First-principles data

## TiN(100) (bare) vs. a-Si3N4 (NH2: 4.3 nm⁻², NH: 4.3 nm⁻²), initial uptake of RuO4 after the inhibitor butanethiol (100 Pa; a full layer wherever it stays), at 10 Pa precursor
transition-state theory on optB88-vdW//r2SCAN+rVV10 (no better than guessing on published processes) results
remark: r2SCAN+rVV10 missed its lab check on sticking probabilities; first steps on ideal surfaces, not a film's selectivity; one patch of a glass that a learned potential made; the slab has a lower form; this approach missed its lab check on selectivity; uptake on TiN(100) is rough
log₁₀ of the uptake-rate ratio of TiN(100) to Si3N4 at 150 °C: -4.2
log₁₀ of the uptake-rate ratio of TiN(100) to Si3N4 at 250 °C: -3.1